Crystal  System  Method  Remark  Maximum of the proposed path's energy profile (separately adsorbed products set to zero) [eV]  Apparent activation energy along the proposed path, relative to the reactant in the gas phase [eV]
the reaction H2* → 2 H* on Ru(10-15) precovered with 2.4 PhEt per nm²  1.69 nm² cell, PhEt: ethylbenzene  r2SCAN+rVV10//rev-vdW-DF2  the same calculation in rev-vdW-DF2 missed its lab check on clean surfaces' barriers; getting through the layer probably has a higher barrier; no saddle, as the path falls straight to the products  1.43  -0.06
the reaction AlH(CH3)2* → AlH(CH3)* + CH3* on Al-terminated γ-TiAl(110) precovered with 17.5 Al per nm²  1.37 nm² cell  optB88-vdW//rev-vdW-DF2  the same calculation in rev-vdW-DF2 missed its lab check on clean surfaces' barriers; the barrier may be far too high, as the top wasn't joined to the reactant; no saddle, as the path falls straight to the products  0.35  -0.93